Calculated properties

- MgFe4P12O36 (space group P1): r2SCAN+U shear modulus 41.0 GPa, Young's modulus 105 GPa, Poisson ratio 0.29, density 3.18 g/cm³, hydrostatic bulk modulus 82.2 GPa, universal anisotropy index 0.26
- Fe$_2$AuAl (space group I4/mmm): DFT-r2SCAN shear modulus 42.9 GPa, Young's modulus 118 GPa, Poisson ratio 0.37, density 10.1 g/cm³, hydrostatic bulk modulus 153 GPa, universal anisotropy index 21
- Y$_6$Bi$_3$As$_2$Te (space group C2/m): r2SCAN+rVV10 shear modulus 44.2 GPa, Young's modulus 109 GPa, Poisson ratio 0.24, density 7.00 g/cm³, hydrostatic bulk modulus 68.8 GPa, universal anisotropy index 0.86
- BaCa2VF8 (space group P2/m): r2SCAN+U shear modulus 26.6 GPa, Young's modulus 70.5 GPa, Poisson ratio 0.33, density 3.99 g/cm³, hydrostatic bulk modulus 62.4 GPa, universal anisotropy index 1.5
- La2PdAu2 (space group C2/m): DFT-r2SCAN shear modulus 18.2 GPa, Young's modulus 50.0 GPa, Poisson ratio 0.37, density 10.3 g/cm³, hydrostatic bulk modulus 58.2 GPa, universal anisotropy index 1.3
- Cu6OF11 (space group P1): DFT-r2SCAN shear modulus 35.1 GPa, Young's modulus 93.5 GPa, Poisson ratio 0.33, density 5.00 g/cm³, hydrostatic bulk modulus 89.5 GPa, universal anisotropy index 2.1
- Sc3Mn2PtGe3 (space group Amm2): DFT-r2SCAN shear modulus 68.9 GPa, Young's modulus 170 GPa, Poisson ratio 0.24, density 7.06 g/cm³, hydrostatic bulk modulus 107 GPa, universal anisotropy index 0.15
- C$_{20}$H$_{28}$CuN$_{10}$O$_8$ (space group P$\bar{1}$): r2SCAN+rVV10 shear modulus 6.2 GPa, Young's modulus 16.5 GPa, Poisson ratio 0.34, density 1.67 g/cm³, hydrostatic bulk modulus 16.3 GPa, universal anisotropy index 2.7
- SrHfSi₂O₇ (space group #14): DFT-r2SCAN shear modulus 57.5 GPa, Young's modulus 147 GPa, Poisson ratio 0.28, density 4.95 g/cm³, hydrostatic bulk modulus 109 GPa, universal anisotropy index 0.75
- CaAu$_4$Zn$_2$ (space group I4/mmm): DFT-r2SCAN shear modulus 20.3 GPa, Young's modulus 57.3 GPa, Poisson ratio 0.41, density 12.5 g/cm³, hydrostatic bulk modulus 106 GPa, universal anisotropy index 1.8
- YZr$_{11}$ (space group P6/mmm): DFT-r2SCAN shear modulus 33.5 GPa, Young's modulus 88.6 GPa, Poisson ratio 0.32, density 6.28 g/cm³, hydrostatic bulk modulus 82.9 GPa, universal anisotropy index 0.48
- Ag$_2$ZnI$_4$ (space group Pmn2$_1$): r2SCAN+rVV10 shear modulus 6.2 GPa, Young's modulus 16.8 GPa, Poisson ratio 0.35, density 5.38 g/cm³, hydrostatic bulk modulus 18.1 GPa, universal anisotropy index 0.56
- Zr$_4$RhPd (space group P4/mmm): DFT-r2SCAN shear modulus 48.5 GPa, Young's modulus 130 GPa, Poisson ratio 0.34, density 8.08 g/cm³, hydrostatic bulk modulus 134 GPa, universal anisotropy index 0.27
- MoCrP (space group P-62m): DFT-r2SCAN shear modulus 84.9 GPa, Young's modulus 224 GPa, Poisson ratio 0.32, density 7.63 g/cm³, hydrostatic bulk modulus 207 GPa, universal anisotropy index 2.0
- NaCl-type CdTe: r2SCAN+rVV10 shear modulus 23.3 GPa, Young's modulus 61.5 GPa, Poisson ratio 0.32, density 7.22 g/cm³, hydrostatic bulk modulus 57.2 GPa, universal anisotropy index 0.32; vs measured: bulk modulus = 68.7 GPa (6-coordinate, high-pressure phase); CdTe (F-43m): shear modulus = 14.2 GPa, Young's modulus = 38.4 GPa, density = 5.85 g/cm³ (300 K); CdTe (zincblende, F-43m): Poisson's ratio = 0.41
- Sr$_3$In$_2$Ga$_4$ (space group C2/m): DFT-r2SCAN shear modulus 30.3 GPa, Young's modulus 73.4 GPa, Poisson ratio 0.21, density 5.07 g/cm³, hydrostatic bulk modulus 40.6 GPa, universal anisotropy index 0.41
- YZn$_3$N$_3$ (space group P6$_3$/mmc): DFT-r2SCAN shear modulus 89.0 GPa, Young's modulus 224 GPa, Poisson ratio 0.26, density 6.30 g/cm³, hydrostatic bulk modulus 156 GPa, universal anisotropy index 0.12
- NiCr$_3$S$_6$ (space group R$\bar{3}$): DFT-r2SCAN shear modulus 38.7 GPa, Young's modulus 98.0 GPa, Poisson ratio 0.27, density 4.01 g/cm³, hydrostatic bulk modulus 68.5 GPa, universal anisotropy index 0.42
- AgIn$_3$Sb$_2$Te$_2$ (space group P$\bar{4}$m2): r2SCAN+rVV10 shear modulus 17.2 GPa, Young's modulus 45.8 GPa, Poisson ratio 0.33, density 5.79 g/cm³, hydrostatic bulk modulus 44.9 GPa, universal anisotropy index 0.69
- Y$_{10}$Ga$_3$Sb$_3$ (space group P$\bar{6}$2m): DFT-r2SCAN shear modulus 46.1 GPa, Young's modulus 112 GPa, Poisson ratio 0.22, density 5.61 g/cm³, hydrostatic bulk modulus 65.4 GPa, universal anisotropy index 0.09
- Ba2ScPuO6 (space group Fm-3m): DFT-r2SCAN shear modulus 71.9 GPa, Young's modulus 184 GPa, Poisson ratio 0.28, density 7.21 g/cm³, hydrostatic bulk modulus 139 GPa, universal anisotropy index 0.04
- AgRuF$_5$ (space group C2/c): DFT-r2SCAN shear modulus 12.1 GPa, Young's modulus 31.0 GPa, Poisson ratio 0.28, density 4.49 g/cm³, hydrostatic bulk modulus 16.4 GPa, universal anisotropy index 3.4
- CsOH·2H2O (space group Pca21): DFT-r2SCAN shear modulus 7.8 GPa, Young's modulus 21.0 GPa, Poisson ratio 0.34, density 3.07 g/cm³, hydrostatic bulk modulus 21.6 GPa, universal anisotropy index 0.38
- LaYS$_2$ (space group R$\bar{3}$m): DFT-r2SCAN shear modulus 45.8 GPa, Young's modulus 118 GPa, Poisson ratio 0.28, density 5.22 g/cm³, hydrostatic bulk modulus 90.9 GPa, universal anisotropy index 2.4
- Fe$_2$Co$_3$Ga (space group P$\bar{3}$m1): DFT-r2SCAN shear modulus 113 GPa, Young's modulus 286 GPa, Poisson ratio 0.27, density 8.68 g/cm³, hydrostatic bulk modulus 209 GPa, universal anisotropy index 0.73
- K3LuV2O8 (space group P-3m1): DFT-r2SCAN shear modulus 29.2 GPa, Young's modulus 73.7 GPa, Poisson ratio 0.26, density 3.89 g/cm³, hydrostatic bulk modulus 50.4 GPa, universal anisotropy index 1.8
- NaLiZn$_3$O$_4$ (space group Cm): DFT-r2SCAN shear modulus 40.6 GPa, Young's modulus 107 GPa, Poisson ratio 0.31, density 4.71 g/cm³, hydrostatic bulk modulus 94.4 GPa, universal anisotropy index 0.48
- Sr$_2$MgCu$_3$Sb$_4$ (space group P$\bar{4}$m2): DFT-r2SCAN shear modulus 29.6 GPa, Young's modulus 76.4 GPa, Poisson ratio 0.29, density 6.12 g/cm³, hydrostatic bulk modulus 60.6 GPa, universal anisotropy index 0.22
- Li$_4$(BH$_4$)(NH$_2$)$_3$ (space group I2$_1$3): DFT-r2SCAN shear modulus 12.3 GPa, Young's modulus 31.5 GPa, Poisson ratio 0.28, density 1.05 g/cm³, hydrostatic bulk modulus 23.8 GPa, universal anisotropy index 0.29
- Y2TaPt4Si3 (space group P-4m2): DFT-r2SCAN shear modulus 46.6 GPa, Young's modulus 128 GPa, Poisson ratio 0.37, density 11.3 g/cm³, hydrostatic bulk modulus 169 GPa, universal anisotropy index 0.92
- WRuPd (space group Cmcm): DFT-r2SCAN shear modulus 93.4 GPa, Young's modulus 252 GPa, Poisson ratio 0.35, density 14.8 g/cm³, hydrostatic bulk modulus 280 GPa, universal anisotropy index 0.62
- BaAu$_3$Sn$_4$ (space group P4/mmm): DFT-r2SCAN shear modulus 18.9 GPa, Young's modulus 51.9 GPa, Poisson ratio 0.37, density 9.68 g/cm³, hydrostatic bulk modulus 69.2 GPa, universal anisotropy index 0.77